DFT-r2SCAN gives the (331) surface of Pd2ZrGa (space group Fm-3m, #225) a vacuum work function of 4.33 eV.

DFT-r2SCAN predicts that zirconium diantimonide (ZrSb2) (space group I4/mcm, #140) has a shear modulus of 49 GPa and an E-modulus of 124 GPa.

a fit to the RPA's screening (on r2SCAN's bands) predicts that langasite-type La3Ga5SnO14 has a reciprocal screening length of 1.41 Å⁻¹.

DFT-r2SCAN gives the (110) surface of KGe2N3 (space group Cmc21, #36) a surface formation energy of 0.91 J/m2.

r2SCAN+rVV10 predicts that GeIr2O6 (space group C2/m, #12) has a K0 of 272 GPa.

DFT-r2SCAN gives FeNi4 (space group I4/m, #87) an average volume per atom of 10.8 Å^3/atom.

DD-RSH-CAM with spin-orbit coupling gives HgGa2Se3 (space group P21/m, #11) a calculated DD-RSH-CAM minimum direct gap minus fundamental gap of 0.12 eV.

HSE06, as a correction to r2SCAN+rVV10 gives the (11-20) surface of tristrontium tungstate (Sr3WO6) (space group R-3, #148) (remark: from the mean of two faces 0.7 eV apart; about 0.3 eV less on a face of like energy) a HSE06 depth of the valence band maximum below the vacuum level of 5.50 eV and an E_vac − EC (HSE06) of 0.73 eV.

DFT-r2SCAN predicts that Mn5Si3-type Zr5Si3 has an elongation ratio of the Wulff shape of 1, a degree of flatness of the equilibrium particle shape of 1.14, a proportion of the equilibrium particle surface occupied by the dominant facet type of 32 %, an average surface energy γ_avg of the Wulff particle of 1.978 J/m2, a formation energy of a 5 nm nanoparticle of -0.571 eV atom⁻¹ and a particle sphericity from the Wulff construction of 0.96.

the study of doping limits (r2SCAN, against HSE06's band edges) gives AgCd2GaO4 (space group I-42m, #121) a depth of the n-type pinning level below the bottom of the conduction band of -0.97 eV, a p-type dopability limit above the valence band edge of 1.51 eV and a min(n-type doping limit below CBM, p-type doping limit above VBM) of -0.97 eV.

DFT-HSE06 gives ferroelectric LiTaO3 (space group R3c) a magnetic moment of 0.00 μ_B/atom.

r2SCAN+rVV10 predicts that La3Mg7In4 (space group Immm) has an enthalpy of formation of -0.37 eV atom⁻¹.

DFT-r2SCAN predicts that the (01-12) surface of La3Mn2Sb3O14 (space group R-3m) has an ionization potential (IP) of 3.10 eV.

DFT-r2SCAN gives MgHg2Se3 (space group Imm2, #44) a calculated minimum direct energy gap of 0.49 eV.

r2SCAN+U predicts that the (011) surface of alpha-copper(II) orthovanadate has a surface formation energy of 0.72 J/m2.

GW (G0W0 from r2SCAN) gives aluminium nitride (AlN) a calculated band gap of 6.37 eV. In experiments on it, the band gap is 6.2 eV (wurtzite, 300 K, direct).